Computed values

the gas-phase reaction PH2(NEtMe) → PH3 + MeN=CHMe was studied in transition-state theory on PBE0-D3(BJ) (remark: not checked against measurements), where its log10 k∞ (s⁻¹) at 200 °C equals -22.5, its log10 k∞ (s⁻¹) at 300 °C equals -16.3 and its log10 k∞ (s⁻¹) at 400 °C equals -11.8.

Within HSE06 + one-dimensional multiphonon theory, Tiᵢ in β-Si₃N₄ (net spin 2 μB at charge 0 and 1 μB at charge -1, in a metastable form at charge -1) (remark: one charge is never the lowest (negative U); such values missed their lab check badly, and real capture can be far faster) is found to have a σn (direct multiphonon, 300 K, q = 0) of 3.9e-17 cm², a σn (direct multiphonon, 150 K, q = 0) of 5.8e-17 cm², a σn (direct multiphonon, 450 K, q = 0) of 2.9e-17 cm², an electron capture coefficient Cn at room temperature by direct multiphonon capture, initial charge state 0 of 5.3e-10 cm³/s and a thermal activation energy of σn near 300 K, electron capture at q = 0 of -0.02 eV.

Within CCSD(T) with measured sublimation enthalpies and rev-vdW-DF2's formation energy of the solid, the reaction TaCl5(g) + 3/2 [AlCl3]2(g) + 7 H2(g) → Al3Ta(s) + 14 HCl(g) is found to have an enthalpy of reaction at 298 K of 13.56 eV.

A free-standing (0001) nanofilm (thickness 1.71 nm) of hexagonal Ru (P6₃/mmc) (8 atomic layers, with 7.9 F atoms/nm² adsorbed in an ordered layer on the top face, 300 K, current along [1-100]) was studied in r²SCAN (remark: not checked against measurements), where its conductance per unit width in the ballistic limit equals 30.4 G₀/nm, its ballistic conductance per unit cross-sectional area equals 1.38 ×10¹⁵ S/m², its ratio of ballistic conductance per cross-sectional area to that of the bulk equals 0.981, its conductivity normalised by its bulk value at the same constant τ equals 0.772 and its ballistic conductance relative to the clean film along the same crystal direction equals 0.922.

The reaction [C2H3O2]* + MoCl5 → Cl* + [C2H3O2]MoCl4* at a full inhibitor layer of acetic acid (bound by AcOH + OH* → C2H3O2* + H2O; 3.9 per nm²) on amorphous Ta2O5 with 4.7 OH per nm² (1.27 nm² cell) was studied in optB88-vdW//r²SCAN+rVV10 (remark: not checked against measurements; in the adsorbed product the ligand only bridges to the surface; one patch of a glass that a learned potential made; other bonds change too; the slab has a lower form), where its ΔE_rxn (separated reactants → adsorbed products) equals -1.65 eV.

gaseous InMe3(PMe3) (name: trimethyl(trimethylphosphine)indium) was studied in binary-encounter-Bethe (BEB) theory on Hartree-Fock orbitals with an ωB97M-V threshold (remark: not checked against measurements), where its total cross section for ionization by electron impact at 70 eV equals 25.9 Å², its total cross section for ionization by electron impact at 100 eV equals 25.0 Å², its total cross section for ionization by electron impact at 200 eV equals 19.7 Å², its total cross section for ionization by electron impact at 500 eV equals 11.6 Å² and its total cross section for ionization by electron impact at 1000 eV equals 7.02 Å².

A Ga atom (bonded to 5 O; 3.83 Å from the defect) at an O vacancy holding two H (charge +2; as one H on metal and a hydroxyl; the missing O was bonded to 1 In and 2 Ga; nearest metals Ga at 1.6 Å, In at 2.1 Å, Ga at 2.7 Å, Ga at 3.0 Å and In at 3.2 Å) in a-InGaO (In:Ga = 1:1) was studied in r²SCAN (remark: such values missed their lab check; a learned potential made the glass), where its ⁷¹Ga quadrupole coupling constant (C_Q) equals -16.0 MHz and its quadrupolar asymmetry parameter ηQ equals 0.75.

Within r²SCAN, polar orthorhombic ZrO₂ whose cation sites are 12.5% Y and 6.25% Ce, with 3.12% of the O sites vacant to compensate (stress-free, one quasi-random Zr26Y4Ce2O62 cell) (remark: the polar phase is strongly distorted) is found to have a cell parameter a of 5.281 Å, a unit-cell dimension along the b axis of 5.158 Å and a lattice constant c of 5.156 Å.

The reaction Ga (second layer) + Ge (top layer) → Ga (top layer) + Ge (second layer) (direct exchange between the top two layers; the two bonded atoms swap places directly, with no adatom or vacancy to help) on adsorbate-free Ge-terminated Si(001) surface with 2×1 periodicity (2.36 nm² cell) was studied in r²SCAN+rVV10 (remark: not checked against measurements), where its ΔE_rxn equals -0.43 eV and its E_rxn to the product, at the best site located equals -0.50 eV.

Within r²SCAN+rVV10, the reaction O-H* + In(acac)3 → O-In(acac)2* + Hacac (first ligand exchange) on hydroxylated bixbyite In₂O₃(111) surface with a bridging OH density of 3.4 nm⁻² (1.78 nm² cell) is found to have a length of the newly formed In-O bond in the product of 2.00 Å.

Within HISS, a •N≡Ga3 center near the SiO₂ interface with polar GaN surfaces (0.8 Å into the GaN from interface 2, the N face, (000-1), of GaN against SiO2, total charge 0, reaction: N• + H2 → N-H + H) (remark: one path at one site in one model; not checked against measurements) is found to have a ΔE_rxn of -0.49 eV.

the gas-phase reaction WI3 → WI2 + I was studied in a collision-limit estimate on PBE0-D3(BJ) with Lindemann falloff (remark: not checked against measurements), where its decadic logarithm of the maximum rate coefficient in s⁻¹ at 300 °C in 100 Pa of N₂ equals -13.3.

Within r²SCAN on r²SCAN+rVV10 geometries, an unsupported MgO(100) film (NaCl structure, Fm-3m, 7 cation layers) (3×3 cell, bare, doped with 1 Ca for Mg per 79 Å² cell, dopants in the second cation layer) (remark: the same calculation in r2SCAN+rVV10 missed its lab check) is found to have a segregation energy from the film's middle (negative if favorable) of -0.052 eV per Ca.

Within r²SCAN ΔSCF, an In atom (neighbours O at 1.98, 2.05, 2.08 and 2.10 Å; nearest metal Ga at 3.17 Å; 3.45 Å from the defect) at interstitial H (charge +1; as a hydroxyl; nearest metals In at 2.6 Å, In at 2.6 Å, Ga at 2.7 Å, In at 3.1 Å and Zn at 3.2 Å) in amorphous oxide with a metal composition of In:Ga:Zn = 10:1:1 (remark: not checked against measurements; a learned potential made the glass; without the cell's charged background, about 0.2 eV higher per unit of positive charge) is found to have a ΔBE(In 3d) relative to the In mean in the defect-free film of 0.22 eV.

Within detailed balance with unit sticking on optB88-vdW//rev-vdW-DF2, NH3 adsorbed on Al/Rh-terminated RhAl(110) (remark: the same calculation in rev-vdW-DF2 missed its lab check on binding energies) is found to have a common logarithm of the desorption rate coefficient k_des in s⁻¹ at 200 °C of 7.2, a common logarithm of the desorption rate coefficient k_des in s⁻¹ at 300 °C of 8.6 and a common logarithm of the desorption rate coefficient k_des in s⁻¹ at 400 °C of 9.5.

Within r²SCAN-D4//ωB97X-D3(BJ), the gas-phase silylation Co(CH2CHCH2)(CO)3 + SiH2Cl2 → Co(SiHCl2)(CO)3 + CH3CHCH2 (remark: not checked against measurements) is found to have a ΔrH(298 K) of 21.7 kJ mol⁻¹.